DFT results

AgBiTeSe (P3m1) was studied in r²SCAN+rVV10, where its density equals 7.27 g/cc and its atomisation energy per atom equals 2.96 eV atom⁻¹.

Within r²SCAN, Ga₂H₄K₃MnO₁₀ (Cm) is found to have a density of 2.66 g/cc, a formation energy with respect to competing phases of 40 meV atom⁻¹ and an atomisation energy per atom of 4.06 eV atom⁻¹.